Calculated properties

HSE06 run on strontium zinc fluoride SrZn2F6 (C2/m), (010) surface, 8.0 Å thick film finished: mean distance to the closest neighbouring atom = 2.017 Å, film thickness (nucleus to nucleus) = 6.415 Å, shortest nearest-neighbor distance = 1.860 Å
r2SCAN run on (001)-oriented intermetallic MoPt2 surface (Immm), 16.5 Å thick film finished: mean distance to the closest neighbouring atom = 2.714 Å, film thickness (nucleus to nucleus) = 15.06 Å, shortest nearest-neighbor distance = 2.688 Å
r2SCAN run on titanium nickel arsenide Ti2NiAs (P2_1/m), (001) surface, 13.1 Å thick film finished: mean distance to the closest neighbouring atom = 2.420 Å, film thickness (nucleus to nucleus) = 11.27 Å, shortest nearest-neighbor distance = 2.342 Å
r2SCAN run on Ba2SrAu6 (P6/mmm), (10-10) surface, 7.1 Å film finished: mean distance to the closest neighbouring atom = 2.924 Å, film thickness (nucleus to nucleus) = 4.633 Å, shortest nearest-neighbor distance = 2.696 Å
r2SCAN run on FeNi5 (P4/mmm), (110) surface, 6.9 Å film finished: mean distance to the closest neighbouring atom = 2.413 Å, film thickness (nucleus to nucleus) = 5.501 Å, shortest nearest-neighbor distance = 2.395 Å
r2SCAN run on scandium silver carbide Sc2Ag2C (R-3m), (11-20) surface, 9.7 Å thick film finished: mean distance to the closest neighbouring atom = 2.397 Å, film thickness (nucleus to nucleus) = 8.249 Å, shortest nearest-neighbor distance = 2.119 Å
r2SCAN run on (010)-oriented intermetallic Ca3Pd2Au surface (Cmmm), 22.2 Å thick film finished: mean distance to the closest neighbouring atom = 2.986 Å, film thickness (nucleus to nucleus) = 20.24 Å, shortest nearest-neighbor distance = 2.878 Å
PBEsol run on Ca3Co4Ga2 (C2/m), (010) surface, 6.1 Å film finished: mean distance to the closest neighbouring atom = 2.486 Å, film thickness (nucleus to nucleus) = 4.827 Å, shortest nearest-neighbor distance = 2.245 Å
r2SCAN run on (101)-oriented intermetallic Mg2PdSn2 surface (I4_1/amd), 9.1 Å thick film finished: mean distance to the closest neighbouring atom = 2.709 Å, film thickness (nucleus to nucleus) = 7.775 Å, shortest nearest-neighbor distance = 2.490 Å
r2SCAN run on (100)-oriented intermetallic SrMgAg surface (Pnma), 7.7 Å thick film finished: mean distance to the closest neighbouring atom = 2.917 Å, film thickness (nucleus to nucleus) = 6.632 Å, shortest nearest-neighbor distance = 2.696 Å
PBEsol run on Pd5Ni2 (I4/mmm), (100) surface, 6.7 Å film finished: mean distance to the closest neighbouring atom = 2.523 Å, film thickness (nucleus to nucleus) = 5.349 Å, shortest nearest-neighbor distance = 2.319 Å
r2SCAN run on potassium copper vanadium selenide K2CuVSe4 (Fddd), (100) surface, 5.5 Å thick film finished: mean distance to the closest neighbouring atom = 2.547 Å, film thickness (nucleus to nucleus) = 7.181 Å, shortest nearest-neighbor distance = 2.237 Å
r2SCAN run on (100)-oriented intermetallic Ag2Zn3Ga2 surface (C2/m), 8.6 Å thick film finished: mean distance to the closest neighbouring atom = 2.681 Å, film thickness (nucleus to nucleus) = 7.316 Å, shortest nearest-neighbor distance = 2.555 Å
HSE06 run on (001)-oriented zinc oxide surface (Pnma), 13.0 Å thick film finished: mean distance to the closest neighbouring atom = 1.900 Å, film thickness (nucleus to nucleus) = 10.64 Å, shortest nearest-neighbor distance = 1.859 Å
HSE06 run on Sn2Ge3Se4Te (Cm), (010) surface, 4.1 Å film finished: mean distance to the closest neighbouring atom = 2.601 Å, film thickness (nucleus to nucleus) = 2.506 Å, shortest nearest-neighbor distance = 2.513 Å
r2SCAN run on (11-20)-oriented intermetallic BaMg2Au surface (R3m), 9.6 Å thick film finished: mean distance to the closest neighbouring atom = 2.884 Å, film thickness (nucleus to nucleus) = 7.769 Å, shortest nearest-neighbor distance = 2.666 Å
r2SCAN run on (100)-oriented intermetallic Ru2CuAl6 surface (C2/m), 4.2 Å thick film finished: mean distance to the closest neighbouring atom = 2.559 Å, film thickness (nucleus to nucleus) = 2.718 Å, shortest nearest-neighbor distance = 2.549 Å
r2SCAN run on Pd3Au4 (Immm), (010) surface, 7.9 Å film finished: mean distance to the closest neighbouring atom = 2.800 Å, film thickness (nucleus to nucleus) = 5.961 Å, shortest nearest-neighbor distance = 2.789 Å
r2SCAN run on lithium radium silver arsenide LiRaAgAs2 (I-4m2), (100) surface, 9.2 Å thick film finished: mean distance to the closest neighbouring atom = 2.747 Å, film thickness (nucleus to nucleus) = 7.580 Å, shortest nearest-neighbor distance = 2.511 Å
PBEsol run on TiRh2, (010) film, about 12 Å thick, with Mn for the outermost Ti finished: mean distance to the closest neighbouring atom = 2.620 Å, distance between the outermost atomic planes = 9.642 Å, dNN between a substituted site and the rest of the film = 2.624 Å
r2SCAN run on AgCuAl (I4mm), (100) surface, 7.8 Å film finished: mean distance to the closest neighbouring atom = 2.546 Å, film thickness (nucleus to nucleus) = 6.264 Å, shortest nearest-neighbor distance = 2.449 Å
r2SCAN run on (110)-oriented intermetallic PdCuAl2 surface (Fm-3m), 8.5 Å thick film finished: mean distance to the closest neighbouring atom = 2.563 Å, film thickness (nucleus to nucleus) = 6.469 Å, shortest nearest-neighbor distance = 2.526 Å
r2SCAN run on (100)-oriented intermetallic TaW3Mo4 surface (Immm), 7.9 Å thick film finished: mean distance to the closest neighbouring atom = 2.581 Å, film thickness (nucleus to nucleus) = 6.353 Å, shortest nearest-neighbor distance = 2.466 Å
r2SCAN run on PtCu (I41/amd), (001) surface, 20.9 Å film finished: mean distance to the closest neighbouring atom = 2.660 Å, film thickness (nucleus to nucleus) = 19.02 Å, shortest nearest-neighbor distance = 2.647 Å
HSE06 run on (101)-oriented scheelite-type scandium vanadate surface (I4_1/a), 13.2 Å thick film finished: mean distance to the closest neighbouring atom = 1.767 Å, film thickness (nucleus to nucleus) = 12.58 Å, shortest nearest-neighbor distance = 1.648 Å
r2SCAN run on (0001)-oriented hcp tin surface (P6_3/mmc), 10.7 Å thick film finished: mean distance to the closest neighbouring atom = 3.222 Å, film thickness (nucleus to nucleus) = 8.506 Å, shortest nearest-neighbor distance = 3.222 Å
r2SCAN run on (110)-oriented L21 NbNi2Sn surface, 10.8 Å thick film finished: mean distance to the closest neighbouring atom = 2.573 Å, film thickness (nucleus to nucleus) = 9.309 Å, shortest nearest-neighbor distance = 2.526 Å
r2SCAN run on lanthanum iridium tin germanide La3IrSn3Ge2 (P-62m), (10-10) surface, 6.6 Å thick film finished: mean distance to the closest neighbouring atom = 2.890 Å, film thickness (nucleus to nucleus) = 5.132 Å, shortest nearest-neighbor distance = 2.784 Å
PBEsol run on intermetallic MnFe2Co, film, in (11-20) orientation,, approx. thickness 7 Å, Ni instead of the outermost Mn (remark: doubtful) finished: mean distance to the closest neighbouring atom = 2.371 Å, distance between the outermost atomic planes = 6.155 Å, dNN between a substituted site and the rest of the film = 2.380 Å
r2SCAN run on Co2AgCu (I4/mmm), (100) surface, 5.3 Å film finished: mean distance to the closest neighbouring atom = 2.512 Å, film thickness (nucleus to nucleus) = 3.898 Å, shortest nearest-neighbor distance = 2.436 Å
r2SCAN run on Mg2Zn2Al (P4/mbm), (100) surface, 16.5 Å film finished: mean distance to the closest neighbouring atom = 2.608 Å, film thickness (nucleus to nucleus) = 14.98 Å, shortest nearest-neighbor distance = 2.472 Å
HSE06 run on cesium manganese bismuth chloride CsMnBiCl6 (P312), (11-20) surface, 10.2 Å thick film finished: mean distance to the closest neighbouring atom = 2.602 Å, film thickness (nucleus to nucleus) = 10.15 Å, shortest nearest-neighbor distance = 2.301 Å